Simulation summary

| Compound | Space group | Case | Functional | Result |
|---|---|---|---|---|
| SrAu2 | I41/amd | Mössbauer signal from 197Au nuclei | r²SCAN | electric quadrupole splitting at the gold nucleus 3.41 mm/s; electric field gradient Vzz at Au 30.4 ×10²¹ V/m²; η of the EFG at Au 0.60 |
| CaIrGaAl | Cmc21 | 193Ir Mössbauer spectrum | r²SCAN | electric quadrupole splitting at the iridium nucleus 2.28 mm/s; electric field gradient Vzz at Ir 14.7 ×10²¹ V/m²; η of the EFG at Ir 0.12 |
| LaAuGe3 | Cmcm | 197Au Mössbauer spectrum | r²SCAN | electric quadrupole splitting at the gold nucleus -0.75 mm/s; electric field gradient Vzz at Au -7.08 ×10²¹ V/m²; η of the EFG at Au 0.03 |
| NiIrGaAl | P4mm | Mössbauer signal from 193Ir nuclei | r²SCAN | electric quadrupole splitting at the iridium nucleus 0.33 mm/s; electric field gradient Vzz at Ir 2.16 ×10²¹ V/m²; η of the EFG at Ir 0.00 |